Calculated properties

Q: What does PBEsol give for a thin (110)-oriented layer of InAgLaSr (thickness of about 8 Å, with substitution of the outermost In by Al)?
A: The density of states N(E) averaged over approximately EF ± 0.2 eV is 0.817 states/eV per atom.

Task: estimate the r²SCAN result for the (110) Cu4Pd5 surface [I4/mmm] (t_film = 11.4 Å).
Answer: density of states N(E) averaged over approximately EF ± 0.2 eV 0.704 states/eV per atom

Q: What does HSE06 give for the (001) Zr4Mg3 surface [I4/mmm] (t_film = 16.9 Å)?
A: The density of states N(E) averaged over approximately EF ± 0.2 eV is 0.907 states/eV per atom.

Q: What does PBEsol+SOC give for the (11-20) surface of MnCuGa [P-6m2] (6.1 Å film)?
A: The density of states N(E) averaged over approximately EF ± 0.2 eV is 0.665 states/eV per atom, the maximum site-projected spin moment is 3.301 μB and the maximum absolute local orbital moment is 0.010 μB.

Task: estimate the r²SCAN result for the (110) In4Ti5 surface [I4/mmm] (t_film = 7.1 Å).
Answer: density of states N(E) averaged over approximately EF ± 0.2 eV 1.139 states/eV per atom

Task: estimate the PBEsol result for the (100) surface of Ta3NbV [C2/m] (6.6 Å film).
Answer: density of states N(E) averaged over approximately EF ± 0.2 eV 1.489 states/eV per atom

Q: What does vdW-DF3-opt2 give for the (010) TiZr2N surface [Immm] (t_film = 8.1 Å)?
A: The density of states N(E) averaged over approximately EF ± 0.2 eV is 0.938 states/eV per atom.

Q: What does LDA give for Ti2As [I4/mmm]?
A: The density of states N(E) averaged over approximately EF ± 0.2 eV is 0.737 states/eV per atom.